First-principles data

With r²SCAN on r²SCAN+rVV10 geometries, we obtain for a t-Hf₀.₅Zr₀.₅O₂ (100) slab in vacuum (P42/nmc, 8 cation layers) (indexed on a 3.6 × 3.6 × 5.2 Å cell, Hf and Zr in alternate planes, with 1 × (O replaced by NH) on each face per 37 Å² cell) (remark: not checked against measurements; the film left that phase as it relaxed, and what it became depends on the search) a slab excess energy over the bulk crystal and isolated NH₃ and H₂O at 0 K, divided by the combined area of both faces of 1.854 J m-2 and a ΔE vs. bulk m-phase (P21/c) and free NH₃ and H₂O at 0 K of 650.3 meV per cation.
Calculations on a free-standing (111) film of 5 cation layers cut from polar orthorhombic (Pca21) ZrO2 (polar axis c, at +3% biaxial strain, bare) with r²SCAN on r²SCAN+rVV10 geometries (remark: not checked against measurements; includes the effect of the field from its faces' net charge) yield a surface excess energy per unit area, averaged over both sides and referenced to the equally strained crystal of 1.377 J m-2 and a ΔE vs. unstrained bulk m-phase (P21/c) of 515.4 meV per cation.
Calculations on a slab model of the orthorhombic Pca21 HfO₂ (111) surface (free-standing, 3 cation layers) (polar axis c, in-plane lattice relaxed, with areas as cut, bare) with PBEsol on r²SCAN+rVV10 geometries (remark: not checked against measurements; includes the effect of the field from its faces' net charge) yield a surface excess energy per unit area relative to the parent crystal, averaged over both sides of 1.278 J m-2 and an E_rel (reference: bulk monoclinic P21/c) of 657.2 meV per cation.
With one-shot HSE06 on r²SCAN+rVV10 orbitals and geometries, we obtain for a substrate-free film of 4 cation layers cut parallel to (0001) from a wurtzite-type AlN crystal (P63mc) (bare, faces named by its polarization as cut) (remark: not checked against measurements; the film left that phase as it relaxed, and what it became depends on the search) a surface excess energy per unit area relative to the parent crystal, averaged over both sides of 2.199 J m-2 and a relative energy (bulk P63mc wurtzite taken as zero) of 571.7 meV per cation.